Calculated properties

With HSE06, we obtain for C₂H₆N₂O₂ (No. 14) a calculated electronic band gap of 6.48 eV.
With r²SCAN, we obtain for Y2FeAuC (P4/mmm) an ε′(633 nm) of 6.2 and an Im(ε) at 633 nm of 18.
With r²SCAN, we obtain for Au₂PdSr (No. 166) a bulk modulus K of 97 GPa.
With r²SCAN, we obtain for ScMo6S8 (R-3) an enthalpy of formation of -0.99 eV atom⁻¹.
Calculations on Sn₃InIr (No. 51) with r²SCAN yield an optical reflectivity R at 450 nm of 53 %, an optical reflectivity R at 550 nm of 56 %, an optical reflectivity R at 633 nm of 55 % and an optical reflectivity R at 650 nm of 54 %.
Calculations on C₄H₁₀N₈O₈ (No. 14) with r²SCAN+rVV10 yield an electron DOS effective mass of 9.7 m_e, a 300 K effective density of conduction-band states NC of 7.5e+20 cm^-3, an energy separation between the two lowest conduction bands of 0.00 eV, a hole effective mass mh* of 4.2 m_e, a hole density-of-states effective mass of 3.8 m_e and a valence-band effective DOS at room temperature of 1.8e+20 cm^-3.
With r²SCAN, we obtain for Bi₂S₃O₁₂ (No. 14) a calculated minimum vertical gap between the valence and conduction bands of 4.80 eV and a calculated Eg (with SOC) of 3.62 eV.
Calculations on PtMoNb₆ (No. 139) with r²SCAN yield a bulk modulus K of 204 GPa.
With r²SCAN, we obtain for Ga₄PtPdSc₂ (No. 38) a Pd-site Vzz of 4.61 ×10²¹ V/m², an asymmetry parameter η of the Pd EFG tensor of 0.14, a Pd quadrupolar coupling magnitude of 73.6 MHz and a frequency of the uppermost Pd NQR line of 22.0 MHz.
Calculations on Al₃Ni₂La₃ (No. 63) with r²SCAN yield an avg. Bader vol. (La) of 24.8 Å3, an avg. Bader vol. (Ni) of 24.6 Å3 and an avg. Bader vol. (Al) of 19.0 Å3.
With r²SCAN+rVV10, we obtain for C₁₃H₁₂BrF₃O₂ (No. 4) a dNN(H–O) of 0.98 Å, a dNN(C–H) of 1.08 Å, a dNN(C–O) of 1.22 Å, a dNN(C–F) of 1.33 Å, a smallest carbon–carbon separation d_min of 1.34 Å and a dNN(C–Br) of 1.90 Å.
With r²SCAN+rVV10, we obtain for AuMgKSe₂ (No. 67) an electron DOS effective mass of 0.59 m_e, a 300 K effective density of conduction-band states NC of 1.1e+19 cm^-3, an energy separation between the two lowest conduction bands of 0.17 eV, a hole effective mass mh* of 0.90 m_e, a hole density-of-states effective mass of 2.0 m_e and a valence-band effective DOS at room temperature of 6.9e+19 cm^-3.